- ordered TiS1.5Se0.5, two-dimensional crystal, +1% uniaxial strain along the shortest lattice vector: DFT-r2SCAN electron affinity (EA) 5.84 eV
- PtHfSSe3, two-dimensional crystal, biaxial in-plane strain ε = +2%: DFT-PBEsol (remark: doubtful) electron affinity (EA) 4.86 eV
- Pd2TeSeS2, two-dimensional crystal: PBE0@PBE (remark: doubtful) electron affinity (EA) 3.69 eV
- bismuth iodide, two-dimensional crystal: DFT-HSE06 electron affinity (EA) 3.91 eV
- HfSn3S8, sheet: rSCAN electron affinity (EA) 5.85 eV
- ScSnSbTe4, sheet: DFT-r2SCAN (remark: doubtful) electron affinity (EA) 3.90 eV
- ZnSn3O4, two-dimensional crystal, biaxial in-plane strain ε = +4.5%: DFT-PBE (remark: doubtful) electron affinity (EA) 2.48 eV
- PtSnSe2S2, two-dimensional crystal, biaxial in-plane strain ε = +1.5%: DFT-PBEsol electron affinity (EA) 4.74 eV
- InGaS2, sheet, +1% biaxial strain in its plane: optB86b-vdW (remark: doubtful) electron affinity (EA) 4.86 eV
- W2HfS3Se3, two-dimensional crystal, biaxial in-plane strain ε = +1%: DFT-PBEsol (remark: doubtful) electron affinity (EA) 5.40 eV
- GaIn3Se3S, two-dimensional crystal, biaxial in-plane strain ε = -0.75%: MS2 (remark: doubtful) electron affinity (EA) 4.29 eV
- ScSbSeTe2, two-dimensional crystal, biaxial in-plane strain ε = +2.4%: DFT-HSE06 (remark: doubtful) electron affinity (EA) 5.05 eV